Calculated properties

## interstitial H in amorphous In-Ga-Zn oxide (In:Ga:Zn = 5:1:6)
HSE06 (relaxed in HSE06) results
remark: a learned potential made the glass; not checked against measurements; in r2SCAN it would probably ionise first at some sites
σ of the lowest single-hop E_m over sites (H transfer from metal to metal, charge -1): 0.38 eV

## an O vacancy holding two H in amorphous In-Zn oxide (In:Zn = 5:1)
DD-PBE0 results
remark: a learned potential made the glass; not checked against measurements
σ of the lowest single-hop E_m over sites (H transfer from metal to metal, charge 0): 0.22 eV

## O vacancy holding one H in amorphous In-Ga oxide (In:Ga = 1:5)
HSE06 results
remark: a learned potential made the glass; not checked against measurements
σ of the lowest single-hop E_m over sites (H transfer from metal to metal, charge +1): 0.58 eV
σ over sites of the lowest single-hop barrier for metal-bonded H to hydroxyl, charge +1: 0.26 eV

## V_O in a-In-Ga-Zn-O (In:Ga:Zn = 1:4:1)
HSE06 (relaxed in HSE06) results
remark: a learned potential made the glass; not checked against measurements
site-to-site standard deviation of the minimum single-hop vacancy migration barrier, q = +2: 0.31 eV

## interstitial H in amorphous In2O3
HSE06 results
remark: a learned potential made the glass; not checked against measurements; in r2SCAN it would probably ionise first at some sites; a larger cell would probably lower r2SCAN's barrier at some sites
σ of the lowest single-hop E_m over sites (H transfer from metal to metal, charge -1): 0.46 eV

## interstitial H in non-crystalline In-Zn oxide of metal ratio In:Zn = 2:1
HISS results
remark: a learned potential made the glass; not checked against measurements; only 9 of 32 sites gave a value; in r2SCAN it would probably ionise first at most sites; a larger cell would probably lower r2SCAN's barrier at most sites
σ over sites of the lowest single-hop barrier for metal-bonded H to hydroxyl, charge -1: 0.39 eV

## interstitial H in non-crystalline In-Ga oxide of metal ratio In:Ga = 1:2
DD-PBE0 results
remark: a learned potential made the glass; not checked against measurements; in r2SCAN it would probably ionise first at some sites; a larger cell would probably lower r2SCAN's barrier at most sites
σ over sites of the lowest single-hop barrier for metal-bonded H to hydroxyl, charge -1: 0.50 eV

## interstitial H in amorphous In-Ga-Zn oxide (In:Ga:Zn = 5:1:3)
HSE06 results
remark: a learned potential made the glass; not checked against measurements
SD over sites of the lowest one-hop proton transfer barrier to another O, charge state +1: 0.26 eV

## an O vacancy in amorphous Ga-Zn oxide (Ga:Zn = 5:1)
HSE06 (relaxed in HSE06) results
remark: a learned potential made the glass; not checked against measurements
site-to-site standard deviation of the minimum single-hop vacancy migration barrier, q = +2: 0.44 eV

## an O vacancy in amorphous In-Ga-Zn oxide (In:Ga:Zn = 1:1:2)
HSE06 (relaxed in HSE06) results
remark: a learned potential made the glass; not checked against measurements
site-to-site standard deviation of the minimum single-hop vacancy migration barrier, q = +2: 0.28 eV

## two H trapped at one O vacancy in amorphous In–Ga–Zn–O with an In:Ga:Zn cation ratio of 2:1:1
HSE06 results
remark: a learned potential made the glass; not checked against measurements
σ of the lowest single-hop E_m over sites (H transfer from metal to metal, charge 0): 0.23 eV
std. dev. over sites of the min. single-hop barrier height, 2 H on metals → H on metal + OH, q = 0: 0.48 eV

## two H trapped at one O vacancy in amorphous In–Ga–Zn–O with an In:Ga:Zn cation ratio of 2:3:1
DD-PBE0 results
remark: a learned potential made the glass; not checked against measurements
std. dev. over sites of the min. single-hop barrier height, 2 H on metals → H on metal + OH, q = 0: 0.63 eV

## V_O in a-In-Ga-O (In:Ga = 2:1)
HSE06 (relaxed in HSE06) results
remark: a learned potential made the glass; not checked against measurements
site-to-site standard deviation of the minimum single-hop vacancy migration barrier, q = +2: 0.36 eV

## interstitial H in non-crystalline Ga-Zn oxide of metal ratio Ga:Zn = 1:2
r²SCAN results
remark: a learned potential made the glass; not checked against measurements
SD over sites of the lowest one-hop proton transfer barrier to another O, charge state +1: 0.20 eV

## interstitial H in non-crystalline In-Zn oxide of metal ratio In:Zn = 1:5
DD-PBE0 results
remark: a learned potential made the glass; not checked against measurements
SD over sites of the lowest one-hop proton transfer barrier to another O, charge state +1: 0.22 eV

## interstitial hydrogen in amorphous InGaZnO4 quenched at 3 K/ps
HSE06 results
remark: a learned potential made the glass; not checked against measurements; only 11 of 32 sites gave a value; in r2SCAN it would probably ionise first at some sites; a larger cell would probably lower r2SCAN's barrier at most sites
σ over sites of the lowest single-hop barrier for metal-bonded H to hydroxyl, charge -1: 0.47 eV

## two H trapped at one O vacancy in amorphous Ga–Zn–O with an Ga:Zn cation ratio of 2:1
HSE06 results
remark: a learned potential made the glass; not checked against measurements
σ of the lowest single-hop E_m over sites (H transfer from metal to metal, charge 0): 0.29 eV
SD across sites of the minimum activation barrier for one-step recombination of two metal-bound H into H2 (charge state 0): 0.28 eV
std. dev. over sites of the min. single-hop barrier height, 2 H on metals → H on metal + OH, q = 0: 0.41 eV

## two H trapped at one O vacancy in amorphous In–Ga–O with an In:Ga cation ratio of 1:1
r²SCAN results
remark: a learned potential made the glass; not checked against measurements
std. dev. over sites of the min. single-hop barrier height, 2 H on metals → H on metal + OH, q = 0: 0.13 eV
σ of the lowest single-hop E_m over sites (H transfer from metal to metal, charge 0): 0.51 eV

## hydrogen interstitial (H_i) in a-In-Ga-Zn-O with In:Ga:Zn = 2:2:1
HSE06 (relaxed in HSE06) results
remark: a learned potential made the glass; not checked against measurements; in r2SCAN it would probably ionise first at some sites
σ of the lowest single-hop E_m over sites (H transfer from metal to metal, charge -1): 0.29 eV

## two H trapped at one O vacancy in amorphous In–Ga–Zn–O with an In:Ga:Zn cation ratio of 1:3:6
HISS results
remark: a learned potential made the glass; not checked against measurements
std. dev. over sites of the min. single-hop barrier height, 2 H on metals → H on metal + OH, q = 0: 0.49 eV
σ of the lowest single-hop E_m over sites (H transfer from metal to metal, charge 0): 0.31 eV

## V_O in a-In-Ga-Zn-O (In:Ga:Zn = 3:1:1)
HSE06 (relaxed in HSE06) results
remark: a learned potential made the glass; not checked against measurements
site-to-site standard deviation of the minimum single-hop vacancy migration barrier, q = +2: 0.32 eV

## hydrogen interstitial (H_i) in a-In-Ga-Zn-O with In:Ga:Zn = 1:3:2
HSE06 (relaxed in HSE06) results
remark: a learned potential made the glass; not checked against measurements
SD over sites of the lowest one-hop proton transfer barrier to another O, charge state +1: 0.23 eV

## V_O in a-In-Ga-Zn-O (In:Ga:Zn = 2:1:2)
r²SCAN results
remark: a learned potential made the glass; not checked against measurements
site-to-site standard deviation of the minimum single-hop vacancy migration barrier, q = +2: 0.28 eV

## an O vacancy in amorphous In-Ga-Zn oxide (In:Ga:Zn = 10:1:1)
HSE06 (relaxed in HSE06) results
remark: a learned potential made the glass; not checked against measurements
site-to-site standard deviation of the minimum single-hop vacancy migration barrier, q = +2: 0.26 eV

## hydrogen interstitial (H_i) in a-In-Ga-Zn-O with In:Ga:Zn = 4:1:1
HSE06 (relaxed in HSE06) results
remark: a learned potential made the glass; not checked against measurements; in r2SCAN it would probably ionise first at some sites
σ of the lowest single-hop E_m over sites (H transfer from metal to metal, charge -1): 0.36 eV

## one H trapped in an O vacancy in amorphous Ga2O3
HSE06 (relaxed in HSE06) results
remark: a learned potential made the glass; not checked against measurements
σ over sites of the lowest single-hop barrier for metal-bonded H to hydroxyl, charge +1: 0.34 eV
σ of the lowest single-hop E_m over sites (H transfer from metal to metal, charge +1): 0.59 eV

## hydrogen interstitial (H_i) in a-In-Ga-Zn-O with In:Ga:Zn = 2:1:3
HSE06 (relaxed in HSE06) results
remark: a learned potential made the glass; not checked against measurements
SD over sites of the lowest one-hop proton transfer barrier to another O, charge state +1: 0.20 eV

## an O vacancy holding two H in amorphous In-Ga-Zn oxide (In:Ga:Zn = 4:2:3)
HSE06 results
remark: a learned potential made the glass; not checked against measurements; in r2SCAN it would probably ionise first at some sites; a larger cell would probably lower r2SCAN's barrier at most sites
SD across sites of the minimum activation barrier for one-step recombination of two metal-bound H into H2 (charge state 0): 0.32 eV

## hydrogen interstitial (H_i) in a-In-Ga-Zn-O with In:Ga:Zn = 1:2:1
HSE06 (relaxed in HSE06) results
remark: a learned potential made the glass; not checked against measurements
SD over sites of the lowest one-hop proton transfer barrier to another O, charge state +1: 0.29 eV

## interstitial H in amorphous In-Ga-Zn oxide (In:Ga:Zn = 3:1:2)
HISS results
remark: a learned potential made the glass; not checked against measurements; in r2SCAN it would probably ionise first at some sites
σ of the lowest single-hop E_m over sites (H transfer from metal to metal, charge -1): 0.45 eV

## O vacancy holding one H in amorphous In-Zn oxide (In:Zn = 1:3)
r²SCAN results
remark: a learned potential made the glass; not checked against measurements; only 10 of 21 sites gave a value; in r2SCAN it would probably ionise first at some sites
σ of the lowest single-hop E_m over sites (H transfer from metal to metal, charge +1): 0.50 eV